Relaxed structures from a DFT study of the Ga vacancy at the Ga core of the Lomer edge dislocation in GaAs (F-43m)

They can include metastable forms and reference structures, such as a clean host or a free molecule. Learned potentials proposed many of the starting structures, and made any amorphous part.

The defect in the dipole's cell (As280Ga279, charge -3), relaxed in r2SCAN:
559
Lattice="19.9079 -20.1493 -2.0116 19.9108 20.1493 1.9971 0 0 16.0337" pbc="T T T"
Ga 19.936 -18.037 -0.03
As 22.025 -16.57 -0.015
As 18.072 -16.52 -0.012
Ga 20.431 -12.26 -0.01
Ga 24.427 -12.289 -0.01
Ga 16.541 -12.152 -0.012
Ga 12.623 -11.979 -0.006
As 26.509 -10.88 -0.008
As 18.524 -10.755 -0.006
As 22.445 -10.814 -0.008
As 10.607 -10.67 -0.005
As 14.633 -10.682 -0.007
Ga 8.603 -6.659 -0.006
Ga 12.578 -6.67 -0.005
Ga 16.481 -6.562 -0.006
Ga 20.356 -6.476 -0.008
Ga 24.374 -6.467 -0.009
Ga 28.475 -6.369 -0.01
Ga 32.594 -6.371 -0.011
As 10.595 -5.357 -0.006
As 6.7 -5.208 -0.013
As 14.487 -5.22 -0.005
As 18.341 -5.035 -0.007
As 22.309 -5.027 -0.008
As 26.353 -4.972 -0.01
As 34.694 -4.977 -0.015
As 30.529 -4.849 -0.013
Ga 9.362 -1.23 -0.01
Ga 11.8 -1.227 -0.005
Ga 5.479 -0.814 -0.028
Ga 15.655 -0.816 -0.007
Ga 19.678 -0.74 -0.007
Ga 23.721 -0.697 -0.009
Ga 37.34 -0.713 -0.041
Ga 27.818 -0.619 -0.012
Ga 33.251 -0.62 -0.018
As 19.539 -19.409 1.997
Ga 22.244 -15.164 1.996
Ga 18.285 -15.111 1.997
As 20.321 -13.678 1.997
As 24.334 -13.74 1.995
As 16.473 -13.522 1.999
Ga 18.518 -9.363 1.998
Ga 22.446 -9.37 1.996
Ga 26.5 -9.391 1.995
Ga 30.531 -9.393 1.994
Ga 10.599 -9.324 2
Ga 14.615 -9.336 1.998
As 8.591 -8.007 1.999
As 12.613 -8.015 1.999
As 16.566 -7.931 1.999
As 20.46 -7.899 1.997
As 24.457 -7.927 1.995
As 28.511 -7.868 1.994
Ga 10.592 -4.022 1.999
Ga 6.809 -3.851 1.996
Ga 14.364 -3.856 1.999
Ga 18.143 -3.621 1.997
Ga 22.121 -3.594 1.996
Ga 26.221 -3.516 1.994
Ga 34.845 -3.523 1.989
Ga 30.547 -3.356 1.992
As 8.767 -2.509 1.998
As 12.418 -2.505 1.999
As 5.081 -2.211 1.992
As 16.093 -2.21 1.998
As 20.036 -2.147 1.997
As 24.051 -2.117 1.996
As 36.988 -2.12 1.983
As 28.223 -2.021 1.994
As 32.835 -2.023 1.99
Ga 8.139 1.901 1.994
Ga 13.026 1.918 1.997
Ga 4.014 2.063 1.969
Ga 17.167 2.1 1.997
Ga 21.184 2.147 1.996
Ga 25.125 2.206 1.996
Ga 35.924 2.196 1.982
Ga 28.791 2.68 1.992
Ga 32.259 2.679 1.989
As 10.606 3.107 2
As 6.215 3.47 1.997
As 14.982 3.465 1.998
As 19.09 3.582 1.997
As 23.063 3.637 1.996
As 26.767 3.932 1.994
As 34.282 3.929 1.991
As 30.524 4.277 1.993
Ga 8.606 7.726 2.007
Ga 12.634 7.723 2.001
Ga 16.707 7.866 1.999
Ga 20.697 7.903 1.997
Ga 24.589 8.012 1.995
Ga 28.503 8.174 1.993
As 10.619 9.253 2.004
As 14.627 9.264 1.999
As 18.683 9.334 1.998
As 22.604 9.398 1.994
As 26.496 9.474 1.993
Ga 24.609 13.609 1.989
Ga 16.757 13.665 2.01
Ga 20.756 13.681 2.002
As 18.788 15.096 2.009
As 22.754 15.13 1.973
Ga 19.936 -18.037 4.025
As 22.025 -16.57 4.007
As 18.072 -16.52 4.006
Ga 20.431 -12.26 4.004
Ga 24.427 -12.289 4
Ga 16.541 -12.152 4.009
Ga 12.622 -11.978 4.006
As 26.508 -10.88 3.997
As 18.524 -10.755 4.002
As 22.445 -10.814 3.999
As 10.607 -10.668 4.005
As 14.633 -10.681 4.005
Ga 8.609 -6.664 4.006
Ga 12.58 -6.67 4.003
Ga 16.481 -6.561 4.003
Ga 20.356 -6.476 4.001
Ga 24.374 -6.468 3.999
Ga 28.474 -6.372 3.998
Ga 32.591 -6.376 3.997
As 10.598 -5.357 4.005
As 6.705 -5.213 4.006
As 14.487 -5.219 4.004
As 18.342 -5.035 4.002
As 22.309 -5.027 4.001
As 26.353 -4.972 3.999
As 34.693 -4.977 3.997
As 30.529 -4.85 3.998
Ga 9.366 -1.233 4.006
Ga 11.804 -1.23 4.003
Ga 1.511 -0.769 4.009
Ga 5.501 -0.833 4.007
Ga 15.656 -0.816 4.002
Ga 19.679 -0.74 4.001
Ga 23.721 -0.697 4
Ga 37.323 -0.713 3.996
Ga 27.819 -0.62 3.999
Ga 33.242 -0.622 3.997
As 7.714 0.527 4.006
As 13.462 0.534 4.003
As 3.641 0.697 4.008
As 17.541 0.695 4.001
As 21.576 0.744 4.001
As 25.617 0.817 4
As 35.429 0.814 3.995
As 29.28 1.345 3.998
As 31.77 1.342 3.997
Ga 10.609 4.631 4.004
Ga 6.387 4.898 4.006
Ga 14.822 4.909 4.003
Ga 18.878 5.008 4.002
Ga 22.846 5.054 4.001
Ga 26.676 5.306 3.999
Ga 34.37 5.301 3.997
Ga 30.522 5.578 3.998
As 8.573 6.214 4.005
As 12.645 6.213 4.003
As 16.789 6.408 4.002
As 20.809 6.474 4.001
As 24.661 6.63 3.999
As 28.512 6.839 3.999
As 32.532 6.838 3.997
Ga 14.639 10.748 4.008
Ga 18.682 10.779 4.004
Ga 22.603 10.792 4.001
Ga 26.499 10.824 3.998
As 16.665 12.203 4.01
As 20.661 12.243 4.002
As 24.551 12.224 3.993
As 12.632 12.277 4.004
Ga 19.004 16.537 4
Ga 22.941 16.516 3.992
As 21.064 17.999 3.993
As 19.548 -19.411 6.032
Ga 22.252 -15.161 6.025
Ga 18.299 -15.129 6.031
As 20.326 -13.679 6.006
As 24.344 -13.735 6.002
As 16.485 -13.533 6.012
Ga 18.52 -9.364 6.007
Ga 22.448 -9.372 6.005
Ga 26.501 -9.393 6.002
Ga 30.53 -9.396 6
Ga 10.599 -9.324 6.011
Ga 14.615 -9.333 6.008
As 8.591 -8.007 6.013
As 12.612 -8.013 6.009
As 16.567 -7.932 6.007
As 20.461 -7.9 6.005
As 24.458 -7.928 6.003
As 28.511 -7.87 6.002
Ga 10.592 -4.022 6.01
Ga 6.808 -3.851 6.016
Ga 14.363 -3.856 6.008
Ga 18.144 -3.621 6.006
Ga 22.121 -3.595 6.005
Ga 26.222 -3.516 6.004
Ga 34.845 -3.523 6.005
Ga 30.547 -3.356 6.004
As 8.767 -2.509 6.012
As 12.418 -2.504 6.01
As 5.081 -2.21 6.022
As 16.093 -2.21 6.007
As 20.036 -2.147 6.006
As 24.051 -2.117 6.005
As 36.988 -2.12 6.008
As 28.223 -2.021 6.004
As 32.835 -2.023 6.004
Ga 8.139 1.901 6.018
Ga 13.026 1.918 6.008
Ga 4.014 2.064 6.047
Ga 17.167 2.1 6.006
Ga 21.185 2.147 6.005
Ga 25.125 2.206 6.005
Ga 35.924 2.196 6.008
Ga 28.791 2.68 6.005
Ga 32.259 2.679 6.004
As 10.606 3.107 6.009
As 6.215 3.47 6.016
As 14.982 3.465 6.007
As 19.09 3.582 6.006
As 23.063 3.636 6.005
As 26.767 3.932 6.003
As 34.282 3.929 6.002
As 30.524 4.277 6.003
Ga 8.605 7.724 6.004
Ga 12.63 7.717 6.007
Ga 16.706 7.862 6.007
Ga 20.699 7.899 6.006
Ga 24.592 8.009 6.004
Ga 28.503 8.175 6.004
As 10.617 9.251 6.005
As 14.623 9.255 6.008
As 18.683 9.329 6.007
As 22.606 9.393 6.004
As 26.496 9.476 6.004
Ga 24.624 13.589 6.004
Ga 16.761 13.672 6.008
Ga 20.759 13.669 6.006
As 18.806 15.112 6.007
As 22.766 15.108 6.005
As 18.119 -16.56 8.025
As 22.05 -16.58 8.008
Ga 20.434 -12.263 8.014
Ga 24.432 -12.291 8.01
Ga 16.541 -12.151 8.013
Ga 12.624 -11.979 8.014
As 26.511 -10.879 8.007
As 18.527 -10.757 8.011
As 22.448 -10.816 8.009
As 10.608 -10.67 8.014
As 14.634 -10.681 8.012
Ga 8.603 -6.658 8.018
Ga 12.578 -6.668 8.013
Ga 16.481 -6.562 8.011
Ga 20.357 -6.476 8.01
Ga 24.375 -6.468 8.008
Ga 28.475 -6.37 8.007
Ga 32.594 -6.373 8.006
As 10.595 -5.356 8.015
As 6.7 -5.207 8.025
As 14.487 -5.22 8.012
As 18.342 -5.035 8.01
As 22.309 -5.027 8.009
As 26.353 -4.972 8.008
As 34.694 -4.978 8.009
As 30.529 -4.849 8.009
Ga 9.363 -1.229 8.02
Ga 11.8 -1.228 8.014
Ga 5.479 -0.814 8.043
Ga 15.655 -0.816 8.011
Ga 19.678 -0.74 8.01
Ga 23.721 -0.697 8.009
Ga 37.34 -0.713 8.032
Ga 27.818 -0.619 8.01
Ga 33.251 -0.62 8.013
As 7.714 0.533 8.026
As 13.463 0.534 8.012
As 17.541 0.694 8.01
As 21.576 0.744 8.009
As 25.616 0.818 8.009
As 35.437 0.81 8.012
As 29.282 1.345 8.009
As 31.773 1.34 8.009
Ga 10.62 4.637 8.012
Ga 6.416 4.927 8.009
Ga 14.826 4.91 8.012
Ga 18.88 5.008 8.011
Ga 22.847 5.055 8.01
Ga 26.677 5.307 8.008
Ga 34.375 5.298 8.011
Ga 30.525 5.576 8.01
As 8.593 6.231 8.006
As 12.651 6.217 8.012
As 16.791 6.409 8.012
As 20.81 6.474 8.011
As 24.662 6.631 8.009
As 28.514 6.837 8.008
As 32.536 6.834 8.007
Ga 14.638 10.748 8.008
Ga 18.682 10.779 8.01
Ga 22.603 10.792 8.008
Ga 26.499 10.825 8.01
As 16.664 12.203 8.006
As 20.661 12.243 8.01
As 24.551 12.225 8.014
As 12.631 12.275 8.013
Ga 19.004 16.537 8.015
Ga 22.941 16.517 8.018
As 21.063 18 8.019
Ga 19.976 -18.118 8.143
Ga 1.469 -0.848 8.117
As 3.62 0.707 8.066
As 19.897 -19.723 10.013
Ga 22.259 -15.173 10.013
Ga 18.294 -15.125 10.014
As 20.331 -13.685 10.014
As 24.348 -13.737 10.012
As 16.483 -13.53 10.016
Ga 18.52 -9.364 10.015
Ga 22.449 -9.372 10.013
Ga 26.504 -9.392 10.012
Ga 30.534 -9.392 10.011
Ga 10.599 -9.324 10.018
Ga 14.615 -9.333 10.016
As 8.591 -8.008 10.02
As 12.612 -8.014 10.017
As 16.567 -7.931 10.016
As 20.462 -7.9 10.014
As 24.459 -7.928 10.012
As 28.513 -7.868 10.012
Ga 10.583 -4.018 10.019
Ga 14.362 -3.856 10.015
Ga 6.781 -3.826 10.029
Ga 18.142 -3.621 10.014
Ga 22.12 -3.595 10.013
Ga 26.222 -3.514 10.012
Ga 34.873 -3.505 10.01
Ga 30.556 -3.347 10.012
As 8.757 -2.505 10.023
As 12.415 -2.507 10.017
As 5.048 -2.196 10.045
As 16.091 -2.21 10.015
As 20.035 -2.147 10.014
As 24.049 -2.117 10.013
As 37.011 -2.129 10.032
As 28.222 -2.02 10.013
As 32.845 -2.025 10.015
Ga 8.171 1.918 10.026
Ga 13.032 1.922 10.016
Ga 17.17 2.101 10.014
Ga 21.186 2.148 10.014
Ga 25.126 2.208 10.014
Ga 35.95 2.193 10.027
Ga 28.793 2.68 10.015
Ga 32.27 2.674 10.019
As 10.625 3.115 10.016
As 6.275 3.511 10.008
As 14.988 3.467 10.016
As 19.092 3.583 10.015
As 23.064 3.637 10.014
As 26.769 3.933 10.012
As 34.297 3.92 10.011
As 30.531 4.272 10.012
Ga 8.61 7.727 10.016
Ga 12.637 7.723 10.017
Ga 16.708 7.866 10.015
Ga 20.698 7.903 10.014
Ga 24.589 8.012 10.013
Ga 28.503 8.174 10.012
As 10.622 9.254 10.017
As 14.629 9.265 10.018
As 18.684 9.334 10.017
As 22.604 9.398 10.015
As 26.496 9.475 10.014
Ga 24.609 13.609 10.019
Ga 16.758 13.665 10.006
Ga 20.756 13.681 10.01
As 18.789 15.097 10.006
As 22.754 15.129 10.037
Ga 4.106 2.115 10.091
Ga 19.976 -18.119 11.885
As 18.12 -16.561 12.003
As 22.05 -16.58 12.018
Ga 20.434 -12.263 12.013
Ga 24.433 -12.29 12.014
Ga 16.541 -12.151 12.018
Ga 12.624 -11.979 12.02
As 26.512 -10.879 12.017
As 18.527 -10.757 12.019
As 22.448 -10.815 12.016
As 10.608 -10.671 12.021
As 14.634 -10.681 12.019
Ga 8.602 -6.658 12.022
Ga 12.578 -6.668 12.02
Ga 16.481 -6.561 12.019
Ga 20.357 -6.476 12.017
Ga 24.375 -6.468 12.016
Ga 28.478 -6.368 12.015
Ga 32.603 -6.365 12.015
As 10.595 -5.356 12.021
As 6.698 -5.211 12.023
As 14.486 -5.219 12.02
As 18.341 -5.035 12.018
As 22.309 -5.027 12.017
As 26.354 -4.972 12.016
As 34.702 -4.97 12.014
As 30.533 -4.847 12.015
Ga 9.37 -1.22 12.024
Ga 11.804 -1.229 12.019
Ga 15.655 -0.815 12.019
Ga 5.434 -0.726 12.024
Ga 19.677 -0.74 12.018
Ga 23.717 -0.696 12.017
Ga 37.493 -0.651 12.013
Ga 27.812 -0.615 12.015
Ga 33.286 -0.613 12.014
As 7.734 0.546 12.023
As 13.465 0.535 12.02
As 17.541 0.694 12.018
As 21.574 0.745 12.018
As 3.587 0.774 12.025
As 25.611 0.817 12.018
As 35.493 0.778 12.012
As 29.277 1.343 12.015
As 31.782 1.326 12.013
Ga 10.626 4.639 12.022
Ga 6.423 4.927 12.024
Ga 14.83 4.913 12.02
Ga 18.881 5.01 12.019
Ga 22.847 5.056 12.018
Ga 26.677 5.308 12.016
Ga 34.377 5.298 12.013
Ga 30.526 5.575 12.015
As 8.599 6.234 12.023
As 12.656 6.221 12.022
As 16.794 6.412 12.021
As 20.81 6.477 12.019
As 24.662 6.632 12.017
As 28.515 6.837 12.016
As 32.536 6.833 12.014
Ga 14.648 10.76 12.022
Ga 18.684 10.79 12.018
Ga 22.596 10.803 12.018
Ga 26.496 10.828 12.017
As 16.671 12.22 12.024
As 24.548 12.228 12.02
As 12.634 12.279 12.023
As 20.657 12.257 12.021
Ga 19.075 16.565 11.974
Ga 22.833 16.609 12.034
As 20.982 18.1 12.206
As 19.548 -19.411 13.997
Ga 22.252 -15.161 14.002
Ga 18.3 -15.129 13.997
As 20.326 -13.679 14.021
As 24.344 -13.735 14.022
As 16.485 -13.534 14.019
Ga 18.52 -9.363 14.022
Ga 22.448 -9.371 14.019
Ga 26.502 -9.392 14.021
Ga 30.533 -9.392 14.021
Ga 10.599 -9.324 14.025
Ga 14.615 -9.333 14.023
As 8.59 -8.008 14.025
As 12.612 -8.014 14.024
As 16.567 -7.931 14.023
As 20.461 -7.9 14.022
As 24.459 -7.928 14.02
As 28.512 -7.868 14.02
Ga 10.583 -4.019 14.024
Ga 14.36 -3.856 14.025
Ga 6.78 -3.828 14.017
Ga 18.142 -3.621 14.022
Ga 22.12 -3.594 14.021
Ga 26.221 -3.514 14.019
Ga 34.873 -3.505 14.017
Ga 30.556 -3.347 14.017
As 8.757 -2.507 14.021
As 12.414 -2.506 14.026
As 5.048 -2.196 14.003
As 16.09 -2.21 14.023
As 20.035 -2.147 14.022
As 24.049 -2.117 14.021
As 37.011 -2.129 13.993
As 28.222 -2.019 14.018
As 32.845 -2.024 14.013
Ga 8.171 1.917 14.02
Ga 13.032 1.923 14.023
Ga 4.106 2.115 13.96
Ga 17.17 2.101 14.022
Ga 21.186 2.148 14.022
Ga 25.126 2.208 14.021
Ga 35.95 2.192 13.998
Ga 28.793 2.68 14.016
Ga 32.27 2.674 14.009
As 10.625 3.116 14.028
As 6.275 3.511 14.04
As 14.988 3.467 14.024
As 19.092 3.583 14.023
As 23.064 3.637 14.022
As 26.769 3.933 14.02
As 34.297 3.92 14.015
As 30.532 4.272 14.017
Ga 8.61 7.728 14.029
Ga 12.638 7.725 14.026
Ga 16.71 7.869 14.024
Ga 20.697 7.906 14.023
Ga 24.588 8.014 14.021
Ga 28.502 8.175 14.019
As 10.622 9.254 14.028
As 14.63 9.267 14.026
As 18.684 9.339 14.024
As 22.603 9.401 14.021
As 26.495 9.476 14.02
Ga 24.6 13.616 14.021
Ga 16.788 13.699 14.025
Ga 20.744 13.704 14.023
As 22.75 15.134 14.021
As 18.804 15.151 14.024
As 20.981 18.1 15.839
Ga 1.468 -0.849 15.934
As 7.713 0.533 16.021
As 13.462 0.534 16.027
As 3.619 0.707 15.984
As 17.541 0.694 16.026
As 21.576 0.744 16.026
As 25.616 0.818 16.025
As 35.437 0.81 16.012
As 29.282 1.345 16.022
As 31.773 1.34 16.019
Ga 10.621 4.638 16.032
Ga 6.417 4.927 16.039
Ga 14.827 4.912 16.028
Ga 18.88 5.01 16.027
Ga 22.846 5.056 16.026
Ga 26.676 5.308 16.024
Ga 34.376 5.298 16.016
Ga 30.525 5.575 16.02
As 8.594 6.231 16.039
As 12.653 6.219 16.031
As 16.792 6.411 16.028
As 20.809 6.477 16.026
As 24.661 6.632 16.024
As 28.514 6.837 16.023
As 32.536 6.834 16.021
Ga 14.647 10.76 16.029
Ga 18.683 10.79 16.03
Ga 22.596 10.803 16.025
Ga 26.495 10.828 16.024
As 16.671 12.22 16.026
As 24.548 12.228 16.021
As 12.634 12.28 16.03
As 20.657 12.257 16.025
Ga 22.833 16.61 16.009
Ga 19.076 16.564 16.077
